hybrid DFT (HSE06) predicts that Ba2Al2S5 (C2/c) has a magnetic moment of 0.0 μB/atom.

r²SCAN+rVV10 gives In2SiF6 (Fm-3m) a magnetic moment of 0.0 μB/atom.

DFT (r2SCAN) gives PaPt2In (P63/mmc) a magnetic moment of 0.0 μB/atom.

DFT-PBEsol gives Na3Ga3Te2O12 garnet a magnetic moment of 0.0 μB/atom.

DFT (r2SCAN) gives Rb2Sc12Ge3S12 (C2/m) a magnetic moment of 0.0 μB/atom.

hybrid DFT (HSE06) predicts that Hg7Si12O24 (P6/mmm) has a magnetic moment of 0.0 μB/atom.

r²SCAN+rVV10 gives AlTaWO6 (Cmmm) a magnetic moment of 0.0 μB/atom.

DFT (r2SCAN) predicts that MnNi12Ge2Si10 (Pmmm) has a magnetic moment of 0.0 μB/atom.

r²SCAN+rVV10 predicts that Pb2AcIBrF5 (C2) has a magnetic moment of 0.0 μB/atom.

hybrid DFT (HSE06) predicts that CdGaAlSnP4 (I-4) has a magnetic moment of 0.0 μB/atom.

DFT (r2SCAN) gives ordered Hf0.75Zr0.25Ni (Imm2) a magnetic moment of 0.0 μB/atom.

DFT (r2SCAN) gives ZnBeSnSiN4 (I-4) a magnetic moment of 0.0 μB/atom.